Q: What does HSE06 give for AlSiCN [P3m1, No. 156] (-2.4% [11-20] uniaxial strain, lateral dimensions fixed)?
A: The calculated Eg (direct) is 5.438 eV.